{"compound": "atomic N on the Cu(111) surface", "system": "the most weakly bound atom of an adsorbed layer of 5.9 N atoms/nm² (3 per cell), with the others left on the surface, most stable site", "method": "rev-vdW-DF2", "remark": "this atom moved to a lower site on the surface, so it may no longer be the most weakly bound; metastable, as a structure with two adatoms bonded lies lower", "vertical position of N above the clean surface's outermost atoms [angstrom]": 0.98, "N–Cu nearest-neighbour distance [angstrom]": 1.84, "d(N–N) to the nearest other atom of the adlayer [angstrom]": 3.69, "net Bader charge of N [e]": -0.97}
{"compound": "the transition state for diffusion of N into the Sc-terminated ScSi(010) surface", "system": "axes c < a < b, the most weakly bound atom of an adsorbed layer of 10.3 N atoms/nm² (6 per cell), with the others left on the surface, between its most stable site on the surface and that up to 2.15 Å deep", "method": "rev-vdW-DF2", "vertical position of N above the clean surface's outermost atoms [angstrom]": -1.78, "N–Si nearest-neighbour distance [angstrom]": 1.81, "N–Sc nearest-neighbour distance [angstrom]": 2.15, "d(N–N) to the nearest other atom of the adlayer [angstrom]": 3.16, "net Bader charge of N [e]": -2.07}
{"compound": "atomic nitrogen occupying a subsurface interstice of aluminum/rhodium-terminated RhAl(110)", "system": "4 N* per cell, areal density 5.3 nm⁻², weakest-binding one moved to its minimum-energy site 2.15–4.3 Å under the surface, other N* staying adsorbed", "method": "rev-vdW-DF2", "vertical position of N above the clean surface's outermost atoms [angstrom]": -3.20, "N–Al nearest-neighbour distance [angstrom]": 1.82, "N–Rh nearest-neighbour distance [angstrom]": 2.14, "d(N–N) to the nearest other atom of the adlayer [angstrom]": 4.42, "net Bader charge of N [e]": -1.59}
{"compound": "subsurface interstitial N in stepped Ru(10-15)", "system": "10 N* per cell, areal density 9.9 nm⁻², weakest-binding one moved to its minimum-energy site 2.15–4.3 Å under the surface, other N* staying adsorbed", "method": "rev-vdW-DF2", "vertical position of N above the clean surface's outermost atoms [angstrom]": -2.89, "N–Ru nearest-neighbour distance [angstrom]": 1.97, "d(N–N) to the nearest other atom of the adlayer [angstrom]": 3.47, "net Bader charge of N [e]": -1.02}